Calculated properties

- SrAg4Ge2 (space group P2/m), neutral Ge vacancy, 28-atom cell: hybrid DFT (HSE06) density of states within about 0.4 eV of the Fermi level 0.290 states/eV per atom
- orthorhombic Cu3 S4 Sb1 (space group Pmn21, #31), substitutional Ge impurity at the Sb site (GeSb), site fraction 1/4: hybrid DFT (HSE06) density of states within about 0.4 eV of the Fermi level 0.214 states/eV per atom
- Bi3S4 (space group C2/m): DFT-LDA density of states within about 0.4 eV of the Fermi level 0.284 states/eV per atom
- TiCr2 (space group Fd-3m), Ir substituting for Cr, 1 in 16: DFT-LDA density of states within about 0.4 eV of the Fermi level 0.750 states/eV per atom
- monoclinic Fe1 Ni7 Pd2 (space group P2/m, #10): hybrid DFT (HSE06) density of states within about 0.4 eV of the Fermi level 0.321 states/eV per atom, spin polarisation near the Fermi level -35.13 %, largest spin moment on one atom 3.421 μB
- monoclinic As1 Ga6 N5 (space group Cm, #8), neutral Ga vacancy (VGa) (site 2 of 6), 24-atom host supercell: DFT (r2SCAN) (remark: doubtful: a label or description may not fit the structure that was computed) density of states within about 0.4 eV of the Fermi level 0.192 states/eV per atom
- AgZn2Ga (space group R3m), In substituting for Zn (site 1 of 2), 25% In: r2SCAN+D4 density of states within about 0.4 eV of the Fermi level 0.280 states/eV per atom
- orthorhombic Ir1 Ta4 W3 (space group Pmmm, #47): vdW-DF-C09 density of states within about 0.4 eV of the Fermi level 0.526 states/eV per atom
- tetragonal Pd1 Ru4 Ti5 (space group P4/mmm, #123), neutral Pd vacancy (VPd), 40-atom host supercell: DFT (r2SCAN) density of states within about 0.4 eV of the Fermi level 0.510 states/eV per atom
- AlB2-type ScB2, substitutional C impurity at the B site (CB), site fraction 1/16: DFT-LDA density of states within about 0.4 eV of the Fermi level 0.300 states/eV per atom
- tetragonal Ga3 Ir4 Mn1 (space group I4/mmm, #139), substitutional Co impurity at the Mn site (CoMn), site fraction 1/4: DFT (r2SCAN) density of states within about 0.4 eV of the Fermi level 0.231 states/eV per atom, spin polarisation near the Fermi level 34.98 %, net spin moment of the cell 16.24 μB, largest spin moment on one atom 3.950 μB
- trigonal Al1 O9 Sr3 Ti2 (space group P-3m1, #164), substitutional W impurity at the Ti site (WTi), site fraction 1/6: DFT (PBEsol) density of states within about 0.4 eV of the Fermi level 0.257 states/eV per atom
- La2Co3RuGe4 (space group P-4m2): DFT (PBEsol) density of states within about 0.4 eV of the Fermi level 0.681 states/eV per atom, spin polarisation near the Fermi level 10.80 %, largest spin moment on one atom 0.521 μB
- cubic Hf1 Zn4 Zr1 (space group F-43m, #216), neutral Zn vacancy (VZn), 24-atom host supercell: DFT (r2SCAN) density of states within about 0.4 eV of the Fermi level 0.926 states/eV per atom
- tetragonal Np1 Pd2 Si2 (space group I4/mmm, #139), substitutional Sb impurity at the Si site (SbSi), site fraction 1/10: DFT (PBEsol) (remark: not the ground state) density of states within about 0.4 eV of the Fermi level 1.657 states/eV per atom, spin polarisation near the Fermi level 63.94 %, net spin moment of the cell 18.64 μB, largest spin moment on one atom 3.485 μB
- orthorhombic Co1 Ni3 Si7 V1 (space group Amm2, #38), substitutional Sb impurity at the Si site (Sb_Si) (site 3 of 5), site fraction 1/14: vdW-DF3-opt1 density of states within about 0.4 eV of the Fermi level 0.444 states/eV per atom